With r2SCAN, we obtain for a tetragonal Ti3Pd2(110) slab (P4/mmm) (film 8.0 angstroms in thickness) (remark: doubtful) a surface energy γ of 1.84 J/m². With PBEsol, we obtain for a tetragonal LaPdNiGe2(100) slab (P4/nmm) (film 4.2 angstroms in thickness) a surface energy γ of 1.36 J/m². Calculations on Ga substituting for Al (next to 4 P) in orthorhombic Al4NP3 (Amm2) (1/24 substitution) with PBEsol yield a substitutional energy of 0.30 eV. With LDA, we obtain for a neutral Ti vacancy (12-fold site) in Ti2As (P31m) (54-atom cell, As-rich) (remark: doubtful: it includes the strain energy of another functional's geometry) a formation energy of -0.27 eV. Calculations on rhombohedral Al2B4N5P (R3) with r2SCAN+D3(BJ) yield a cell volume per atom of 11.0 Å³/atom. With r2SCAN, we obtain for Ti substituting for In (next to 3 As and 1 P) in monoclinic In4Ga2PAs5 (C2) (1/12 substitution) a M_tot per cell of 1 μ_B and a maximum local spin moment of 0.823 μ_B. Calculations on monoclinic Ba4AgAuO4F2 (C2/m) with mBJ (remark: doubtful) yield an electron effective mass of 1.00 m_e. With SOGGA, we obtain for a neutral Bi-site vacancy in rhombohedral SrBi2Al2O7 (R32) (periodic cell with 48 atoms) a M_tot per cell of 3.001 μ_B and a maximum local spin moment of 0.629 μ_B. With PBEsol, we obtain for the (110) surface of CoPt3 (P4/mmm) (5.8 Å film) a work function Φ of 5.53 eV. With HISS, we obtain for a neutral O-site vacancy (site 4 of 4) in triclinic Na2SVO4F3 (P-1) (periodic cell with 44 atoms) (remark: doubtful) a computed maximum gap around the Fermi energy of 4.489 eV. With PBEsol, we obtain for cubic HfTiFeIr (F-43m) an average DOS within approximately ±0.2 eV of the Fermi level of 0.607 states/eV per atom, an avg. Fermi velocity v_F of 3.810 10⁵ m/s, a spin polarization around the Fermi energy of 51.64 %, a maximum local spin moment of 1.239 μ_B, a shear modulus (VRH average) of 67.61 GPa and a modulus of elasticity (Hill average) of 182.6 GPa. Calculations on an orthorhombic Sr2Ag(001) slab (Pnma) (film 11.1 angstroms in thickness) with LDA (remark: doubtful: it includes the strain energy of another functional's geometry) yield a surface energy γ of 0.53 J/m². With BLYP+D3, we obtain for tetragonal CdInGaGeN4 (I-4) a cell volume per atom of 14.0 Å³/atom. With HSE06, we obtain for a neutral Ge vacancy (next to 3 Ni and 6 Ta) in TaNiGe (P-62m) (27-atom cell, from the pure elements) (remark: doubtful: it includes the strain energy of another functional's geometry) a formation energy of 2.54 eV. With N12, we obtain for a neutral Zn vacancy in MnZnTi2O6 (R3) (40-atom cell) a M_tot per cell of 18 μ_B and a maximum local spin moment of 4.232 μ_B. Calculations on Zr substituting for Cu in orthorhombic La2Cu2O5 (Pbam) (1/8 substitution) with r2SCAN yield an average DOS within approximately ±0.4 eV of the Fermi level of 0.205 states/eV per atom. With r2SCAN+SOC, we obtain for Ta substituting for Ti (site 1 of 7) in orthorhombic Ti13Nb3 (Amm2) (1/26 substitution) an average DOS within approximately ±0.4 eV of the Fermi level of 1.310 states/eV per atom. Calculations on an orthorhombic ScIn2N3(010) slab (Immm) (film 11.6 angstroms in thickness) with HSEsol yield an ionization potential of 4.59 eV. With TM, we obtain for a neutral Se-site vacancy (site 2 of 3) in monoclinic Ta2PdSe6 (C2/m) (27-atom supercell, referenced to the pure elements) (remark: doubtful: it includes the strain energy of another functional's geometry) a formation energy of 2.42 eV. With LDA, we obtain for a neutral Sn-site vacancy (site 4 of 6) in trigonal Sn6GeSi5 (P3m1) (periodic cell with 36 atoms) a maximum local spin moment of 0.008 μ_B. Calculations on KIrS2 (R3m) with SevenNet-l3i5 (machine-learned potential) yield a lowest optical-branch frequency at the BZ center (negative for an imaginary mode) of 79.56 cm-1. Calculations on a neutral V vacancy in V2TaNb2C5 (C2/m) (30-atom cell) with PBEsol yield an average outward movement of the atoms coordinating the defect site of 0.053 Å and a maximum atomic displacement in the host lattice of 0.142 Å. With PBEsol, we obtain for the (101) surface of CoNbGe2 (P4/nmm) (13.5 Å film) a work function Φ of 4.75 eV. With HISS, we obtain for a (110) film of Cu4Al (roughly 12 Å in thickness, a {210} face of the cubic parent, outermost copper substituted with iridium) a computed bandgap of 0.00 eV. With r2SCAN+rVV10, we obtain for Ag substituting for Ni (site 3 of 5) in Ni12ZnSb3 (P4/mmm) (4.17% Ag) an average DOS within approximately ±0.4 eV of the Fermi level of 0.723 states/eV per atom. Calculations on Te substituting for Se (3-fold site) in tetragonal Co4InSe8 (I-4m2) (1/16 substitution) with r2SCAN yield an average DOS within approximately ±0.4 eV of the Fermi level of 0.515 states/eV per atom. With HISS, we obtain for a (10-10) film of La3Pt2NiSn3 (thickness ≈ 13 Å, indices referred to the ordered cell) a computed bandgap of 0.00 eV. Calculations on a cubic RhPSe(110) slab (P213) (film 8.2 angstroms in thickness) with MGGAC yield an electron affinity of 4.66 eV. With PBEsol, we obtain for an orthorhombic ordered Hg0.2Zn0.8Te(100) slab (Imm2) (film 6.5 angstroms in thickness) an electron affinity of 3.70 eV. With MACE-MPA-0 (machine-learned potential), we obtain for monoclinic ordered Mg0.25Zn0.5Hg0.25Se0.25Te0.75 (Pm) a cell volume per atom of 31.0 Å³/atom. With HISS, we obtain for an orthorhombic Sc6MnGa5(001) slab (Immm) (film 6.9 angstroms in thickness) a computed bandgap of 0.00 eV. Calculations on an orthorhombic CrCoB(110) slab (Fmmm) (film 7.1 angstroms in thickness) with r2SCAN (remark: doubtful) yield an average distance from each atom to its closest neighbor of 2.052 Å, a film thickness measured between the outermost atomic centers of 6.808 Å and a smallest interatomic separation of 1.929 Å.